Computed values

Ba2PdAgC (space group P4/mmm) was studied in DFT-PBEsol, where its stiffness matrix element C33 equals 211.2 GPa, its stiffness matrix element C44 equals 13.63 GPa, its orientationally averaged unscreened plasma frequency equals 3.800 eV, its basal-plane Drude plasma energy ħω_p equals 2.890 eV, its Drude plasma frequency for light polarized along c equals 5.160 eV and its bulk resistivity × MFP, directional mean equals 18.72 10⁻¹⁶ Ω m².
Within DFT-HSE06, Nb7Pt (space group P4/mmm) is found to have a stiffness matrix element C33 of 322.3 GPa, a stiffness matrix element C44 of 66.62 GPa, a Poisson's ratio (Voigt–Reuss–Hill average) of 0.333, an aggregate compressional wave velocity V_P of 5.496 km/s, a shear sound speed (polycrystalline) of 2.753 km/s and a θ_D from elastic constants of 354.8 K.